Calculated properties

According to rev-vdW-DF2, Ru(tmm)(CO)3 adsorbed on Ru(0001) precovered with 1.9 tmm per nm² (1.59 nm² cell, tmm: trimethylenemethane) has a longest C–O bond in the adsorbed species of 1.27 Å.
According to rev-vdW-DF2, the Mo(110) slab with adsorbed Al(acac)(CH₃)₂ (acac: acetylacetonate) (remark: some starts fell apart, so it may be short-lived) has a longest C–O bond in the adsorbed species of 1.43 Å and a length of the C–H bond in the adsorbed state of 1.16 Å.